At the HISS level, vacant O site near the boundary between non-crystalline Al2O3 and non-crystalline SiO2 (distance from interface 1 into the amorphous Al2O3: 1.2 Å) (remark: one site in one model; shallow levels aren't counted; the defect moves or rebonds away from this site; includes a wider rearrangement of the stack; a lower structure may be missing) shows a stable charge state with the Fermi level at the conduction band minimum of a-Al2O3 of -2 e.